PET-OMAD-S (machine-learned potential) predicts that monoclinic Sb16Te5Se (P2/m) (remark: doubtful: it includes the strain energy of another functional's geometry) has a formation energy of -0.1 eV per atom. r²SCAN predicts that D019 WIr3 (P63/mmc) has a formation energy of -0.4 eV per atom. PET-MAD-S 1.6 (machine-learned potential) gives orthorhombic Ba5As2P (Ama2) a formation energy of -1.2 eV per atom. vdW-DF2 gives Ga8Se3S5 (Cm) (remark: doubtful: it includes the strain energy of another functional's geometry) a formation energy of -0.6 eV per atom. PBEsol predicts that orthorhombic Ti3V (Cmcm) has a formation energy of 0.1 eV per atom. r²SCAN predicts that tetragonal V4MoMn5 (P4/mmm) has a formation energy of -0.1 eV per atom. PBEsol gives cubic Cr3MoFe16Rh4 (P-43m) (remark: doubtful) a formation energy of 0.0 eV per atom. SevenNet-l3i5 (machine-learned potential) predicts that cubic Mg4Pt4ZnIn3 (P-43m) has a formation energy of -0.6 eV per atom.